First-principles data

Task: estimate the r2SCAN on HSE06 geometries result for a defect pair of substitutional Mg on the Si site and F at an interstitial site (Mg_Si–F_i) in α-quartz SiO2 (P3221, trigonal) (charge -2, spin 1/2, about C1 symmetry, nucleus: F with 1 Si at 1.77 Å and 1 Mg at 2.09 Å, part of the defect, 2.09 Å from the atom with the most spin).
Answer: Voronoi atomic spin population ρ 0.117 electrons

Q: What does scalar-relativistic CCSD(T) give for an isolated Ca⁰–Os⁰ atom pair (lowest electronic state found, relative to the separate atoms) (remark: not checked against measurements; lacks spin-orbit coupling, which matters here)?
A: The interaction potential at an internuclear distance of 1 Å is 138.8 eV, the interaction potential at an internuclear distance of 1.1 Å is 86.35 eV, the interaction potential at an internuclear distance of 1.2 Å is 53.89 eV, the interaction potential at an internuclear distance of 1.3 Å is 33.28 eV, the interaction potential at an internuclear distance of 1.4 Å is 20.16 eV and the interaction potential at an internuclear distance of 1.5 Å is 11.99 eV.

Task: estimate the transition-state theory on rev-vdW-DF2//r2SCAN+rVV10 result for the reaction Hf(NMe2)4 → C8H23HfN4* + H* (by C-H scission, on the surface's metal atoms; Hf(NMe2)4 = tetrakis(dimethylamido)hafnium) on clean TiN (100) facet (1.16 nm² cell, gas at 10 Pa) (remark: this method missed its lab check on sticking probabilities; assumes that the H is carried off; crowded by its periodic images).
Answer: log₁₀ of the net reaction rate per surface site (s⁻¹) at 150 °C, side reactions ignored 2.0, log₁₀ of the net reaction rate per surface site (s⁻¹) at 250 °C, side reactions ignored 3.7, log₁₀ of the net reaction rate per surface site (s⁻¹) at 350 °C, side reactions ignored 4.0 and log₁₀ of the net reaction rate per surface site (s⁻¹) at 450 °C, side reactions ignored 3.4

Task: estimate the ωB97M-V//ωB97X-D3(BJ) result for gaseous Mo(NtBu)2H⁻ (anion of: bis(tert-butylimido)hydridomolybdenum) (remark: a ground state's spin is unsure).
Answer: spin degeneracy of the electronic ground state 3

Q: What does RPBE//r2SCAN+rVV10 give for the reaction SiHCl3(g) → SiHCl2* + Cl* (dissociative adsorption) at the two atoms of the upper terrace's last dimer (bare Si and bare Si) on otherwise H-passivated Si(001)-2×1 surface with rebonded SB steps (4.73 nm² cell) (remark: not checked against measurements; a bare dimer is flat rather than buckled in some state)?
A: The adsorption energy of the reactant before it reacts (negative values mean binding) is 0.26 eV and the reaction energy relative to the separated reactants is -1.68 eV.

Task: estimate the r2SCAN+rVV10 result for NO/porous h-BN (one molecule, free-standing monolayer, one six-atom ring removed, one H on each of the 6 pore-edge atoms) (remark: the molecule can also react with the sheet).
Answer: zero-point energy correction at the permeation transition state relative to the free gas 0.036 eV

Q: What does rev-vdW-DF2 give for PF3(ads) → PF2(ads) + F(ads) on Si-terminated tetragonal MoSi2(112) (remark: not checked against measurements)?
A: The reaction energy at infinite separation of the adsorbed species is -1.21 eV.

Q: What does LDA give for TiO2:Hf (rutile, 1 Hf_Ti in 8 f.u.) ((101) film clamped to the lattice of IrO2, space group P-1, the ideal rutile cell's axes) (remark: the same calculation in r2SCAN+rVV10 missed its lab check; for one orientation of the dopants; r2SCAN+rVV10 missed a lab check of how strain shifts anatase's soft mode; undoped rutile TiO2 comes out much too soft)?
A: The soft-mode frequency (E ∥ a) is 41 cm⁻¹, the polar soft-mode frequency ωSM along b is 41 cm⁻¹, the ω_soft (E ∥ c) is 41 cm⁻¹, the ratio of the soft-mode dielectric strength to the ionic permittivity along a is 0.59, the proportion of the ionic dielectric response along b arising from the soft phonon is 0.48 and the ratio of the soft-mode dielectric strength to the ionic permittivity along c is 0.17.

Task: estimate the HSE06 result for V_O with added H near the a-Al2O3/a-In3GaZn2O8 interface (1.3 Å into the amorphous In3GaZn2O8 from interface 1) (remark: one site in one model; the passivant doesn't stay bonded at the defect).
Answer: total spin magnetisation in charge state +3 0.00 μB, nearest-neighbor distance of the H atom, to O, charge state +3 1.002 Å and partial charge of the hydrogen atom from intrinsic atomic orbitals, charge state +3 0.37 e

Q: What does HSE06 give for interstitial As in zinc-blende ZnSe (F-43m) (with the pure elements as reservoirs) (remark: a lower state may be missing; the guest may have taken a host atom's site; not checked against measurements)?
A: The defect formation energy of the +3 charge state for EF at the valence band edge is 1.74 eV.

Q: What does transition-state theory on optB88-vdW//r2SCAN+rVV10 give for the reaction Ru(tmm)(CO)3 → Ru(tmm)(CO)2* + CO* (Ru(tmm)(CO)3 = tricarbonyl(trimethylenemethane)ruthenium) at a full inhibitor layer of butylphosphonic acid (bound by BuPO3H2 → PC4H10O3* + H*; 3.8 per nm²), less one molecule per cell, on clean (001) surface of C54-TiSi2 (1.57 nm² cell, gas at 10 Pa) (remark: not checked against measurements; a surface atom is drawn up, over an unknown barrier; from a constrained structure, not a true saddle; the product can fall back, so it assumes a further step that takes 1 s; the slab has a lower form; with estimated vibrations)?
A: The log₁₀ of the net reaction rate per surface site (s⁻¹) at 150 °C, side reactions ignored is -14.1, the log₁₀ of the net reaction rate per surface site (s⁻¹) at 250 °C, side reactions ignored is -14.3 and the log₁₀ of the net reaction rate per surface site (s⁻¹) at 350 °C, side reactions ignored is -14.4.

Q: What does LAK on r2SCAN geometries give for a Zn atom (bonded to 4 O; 3.64 Å from the defect) at interstitial H (charge +1; as a hydroxyl; nearest metals Ga at 2.5 Å, Zn at 2.5 Å, Zn at 2.5 Å, Zn at 2.6 Å and Zn at 2.9 Å) in amorphous In-Ga-Zn oxide (In:Ga:Zn = 1:1:4) (remark: such values missed their lab check; a learned potential made the glass)?
A: The ⁶⁷Zn quadrupole coupling constant (C_Q) is 12.7 MHz.

Task: estimate the transition-state theory on ωB97M(2)//PBE0-D3(BJ) result for the gas-phase reaction AlH2(iBu) → AlH + isobutane (remark: not checked against measurements).
Answer: log10(k∞/s⁻¹) at 200 °C -20.5, log10(k∞/s⁻¹) at 300 °C -14.5 and log10(k∞/s⁻¹) at 400 °C -10.2

Task: estimate the r2SCAN with semicore states result for a Zn atom (bonded to 4 O at 1.95 to 2.33 Å) in gallium zinc oxide (amorphous, 1 Ga per 5 Zn) (defect-free, quenched sample 2) (remark: such values missed their lab check; a learned potential made the glass).
Answer: ⁶⁷Zn quadrupole coupling constant (C_Q) 33.4 MHz

Q: What does LDA give for a 0°-aligned WS2 bilayer undergoing interlayer slip from AbA-BcB to AbA-CaC stacking (at -1% biaxial strain, sites lettered from the bottom, anions in capitals) (remark: not checked against measurements)?
A: The energy per unit length of a shear soliton (FK model) is 1.124 eV/nm, the tensile domain-wall energy per unit length in the FK model is 1.776 eV/nm and the domain wall (DW) width (tensile type, Frenkel-Kontorova estimate) is 6.49 nm.

Task: estimate the B2GP-PLYP-D3(BJ)//ωB97X-D3(BJ) result for neutral loss of CO on electron ionization of gaseous MoH(CO)2 (products: MoH(CO)⁺ + CO + 2 e⁻) (remark: not checked against measurements).
Answer: thermodynamic threshold (T = 0 K) 9.08 eV

Q: What does r2SCAN+rVV10 give for Pca21-phase ZrO2 with germanium on 3.12% of its cation sites and charge-uncompensated vacancies on 3.12% of its O sites (stress-free, one quasi-random Zr31GeO62 cell)?
A: The ⟨Z*⟩ of Ge is 1.05 e, the ⟨Z*⟩ of Zr is 5.40 e and the ⟨Z*⟩ of O is -2.72 e.

Q: What does PBE0-D3(BJ)//ωB97X-D3(BJ) give for GeCl4 + Si2H6 → GeCl3SiH3 + SiH3Cl (silylation, gas phase) (remark: not checked against measurements)?
A: The enthalpy of reaction at 298 K is -51.1 kJ/mol.

Task: estimate the optB88-vdW//r2SCAN+rVV10 result for the reaction SiMe(NMe2)3 → C7H20N3Si* + H* (by C-H scission; SiMe(NMe2)3 = tris(dimethylamino)(methyl)silane) on bare Mo(110) surface (1.12 nm² cell) (remark: r2SCAN+rVV10 missed its lab check on barriers).
Answer: activation energy from the adsorbed state 0.43 eV and TS energy relative to separated reactants -1.03 eV

Task: estimate the ωB97M-V without VV10//ωB97X-D3(BJ) result for gaseous Ir(allyl) (name: (allyl)iridium).
Answer: permanent electric dipole moment 1.14 D

Task: estimate the HSE06 on r2SCAN geometries result for an H atom (neighbours Zn at 1.62 Å (which has 3 O), In at 2.17 Å (4 O); nearest O at 2.25 and 2.39 Å) at interstitial H (charge 0; as H on metal; nearest metals Zn at 1.6 Å, In at 2.2 Å, Ga at 2.5 Å, Ga at 3.1 Å and Ga at 3.2 Å) in amorphous In-Ga-Zn oxide (In:Ga:Zn = 1:3:2) (remark: a learned potential made the glass; the structure isn't a minimum in HSE06; this form is never the stable one in HSE06).
Answer: s-projected atomic spin population (PAW sphere) 0.097 electrons

Q: What does LC-ωPBE-D3(BJ)/SMD//B3LYP-D4 with no outer waters give for the aqueous equilibrium [GeCl4] + Cl⁻ + H2O ⇌ [GeCl5(H2O)]⁻ (remark: the same calculation in ωB97M-V/SMD missed its lab check; the method's mean absolute error on like measurements is 8.8 log units)?
A: The log stability constant (log₁₀ K) at 25 °C is -1.4.

Q: What does PBEsol ΔSCF on r2SCAN+rVV10 geometries give for a Cl atom (bonded to 2 Zr of the surface) of reacted SiMe3Cl (split into C3H9Si (on O) and Cl (on Zr)) on bare monoclinic-phase ZrO2 (-111) substrate (coverage 0.75 per nm²) (remark: its lab check passed, but had no case like this; other products may be lower)?
A: The Cl 2p3/2 binding energy (referenced to the vacuum level of the adsorbate-free surface, calibrated to one measured line) is 203.22 eV.

Q: What does LAK on r2SCAN geometries give for an H atom (neighbours Zn at 1.71 Å (which has 3 O), In at 1.90 Å (5 O); nearest O at 2.58 and 2.63 Å) at interstitial H (charge -1; as H on metal; nearest metals Zn at 1.7 Å, In at 1.9 Å, In at 2.9 Å, Zn at 3.1 Å and In at 3.5 Å) in amorphous In-Ga-Zn-O (In:Ga:Zn = 5:1:3) (remark: such values missed their lab check, which had only other elements; a learned potential made the glass; usually not the lowest form at this charge; includes a lasting rearrangement of the glass)?
A: The ²H quadrupolar coupling constant (C_Q) is 0.055 MHz and the asymmetry parameter η of the electric field gradient tensor is 0.43.

Task: estimate the RPBE result for substitutional P on the Al site (P_Al) in theta-CuAl2 (remark: not checked against measurements).
Answer: lowest principal value of the force dipole tensor (positive when it dilates the crystal) -3.2 eV, median of the three elastic dipole tensor eigenvalues (positive when the crystal tends to expand) -2.0 eV and maximum eigenvalue of the elastic dipole tensor Pij (positive = expansive) 1.0 eV

Task: estimate the scalar-relativistic CCSD(T) result for an isolated pair of neutral Br and W atoms (lowest electronic state found, relative to the separate atoms) (remark: not checked against measurements; lacks spin-orbit coupling, which matters here).
Answer: interaction potential at an internuclear distance of 1.1 Å 133.5 eV, interaction potential at an internuclear distance of 1.2 Å 86.79 eV, interaction potential at an internuclear distance of 1.3 Å 55.45 eV, interaction potential at an internuclear distance of 1.4 Å 35.15 eV, interaction potential at an internuclear distance of 1.5 Å 21.84 eV and interaction potential at an internuclear distance of 1.6 Å 12.79 eV

Q: What does r2SCAN+rVV10 give for the etch step *Al + *OH + HBr(g) → *Al-Br + H2O(g) (HBr turning OH into H2O) on amorphous Al2O3 with an OH coverage of 7.2 nm⁻² (1.11 nm² cell) (remark: not checked against measurements; a higher saddle may lie on the way; a lower path may exist; one patch of a glass that a learned potential made; other bonds change too; the saddle covers only a later part of the step; the saddle covers only part of the step; the surface is metastable, as it has a lower form)?
A: The reverse activation barrier relative to the adsorbed products is 0.13 eV.

Task: estimate the LC-ωPBE-D3(BJ)/SMD//B3LYP-D4 result for the aqueous cleavage of the Si-C bond of Si(OH)3-CH2SiH3 (a cluster model of SiC or SiCO) by F⁻ with NH4⁺ (3 further explicit waters, etchant at 1 mol/L, its parts already together, associative path) (remark: this method missed its lab check; the change with temperature is unreliable).
Answer: log10 k (Eyring, per bond, k in s⁻¹, 80 °C, 1 M preassociated etchant) -11.6

Q: What does r2SCAN ΔSCF give for an O atom (bonded to 3 Hf at 2.04 to 2.16 Å; 3.1 Å from the defect's centre; 4.4 Å into the monoclinic HfO2(010) from the electrode's outer plane) at N on O's site (2.1 Å into the monoclinic HfO2(010) from the electrode's outer plane) in a stack of monoclinic HfO2(010) sandwiched between TiN(001) electrodes (remark: atoms' shifts narrowly missed their lab check; one small model of the interface; the stack has a lower, rebuilt form; includes a wider rearrangement of the stack; atoms move off their sites)?
A: The O 1s binding energy shift with respect to the same atom without the defect is 0.98 eV.

Q: What does RPBE//r2SCAN+rVV10 give for the reaction Hf(NMe2)4 → Hf(NMe2)3* + NMe2* (dissociative adsorption) on bare a-HfO2 (1.19 nm² cell) (remark: r2SCAN+rVV10 missed its lab check on barriers; a higher saddle may lie on the way; one patch of a glass that a learned potential made; the saddle covers only a later part of the step; the saddle may be that of another motion)?
A: The activation barrier (from the start of the path) is 0.57 eV, the ETS relative to the separated reactants is -0.22 eV and the activation energy of the backward reaction is 0.04 eV.

Q: What does HSE06 ΔSCF on r2SCAN geometries give for a Ga atom (neighbours O at 1.79, 1.86, 1.86 and 1.90 Å; nearest metal In at 3.11 Å) in amorphous In-Ga-Zn-O (In:Ga:Zn = 1:2:1) (defect-free, quenched sample 1) (remark: not checked against measurements; a learned potential made the glass)?
A: The XPS chemical shift ΔEb of the Ga 2p level relative to its mean in the defect-free film is 0.01 eV.

Q: What does HSE06 ΔSCF on r2SCAN geometries give for an In atom (neighbours O at 2.03, 2.19, 2.24, 2.26, 2.29 and 2.30 Å; nearest metal Zn at 3.21 Å; 2.68 Å from the defect) at interstitial H (charge +1; as a hydroxyl; nearest metals Ga at 2.5 Å, Ga at 2.6 Å, In at 2.6 Å, In at 2.7 Å and In at 2.7 Å) in non-crystalline InGaZnO4 formed by cooling at 3 kelvin per picosecond (remark: not checked against measurements; a learned potential made the glass; without the cell's charged background, about 0.2 eV higher per unit of positive charge)?
A: The XPS chemical shift ΔEb of the In 3d level relative to its mean in the defect-free film is 0.27 eV.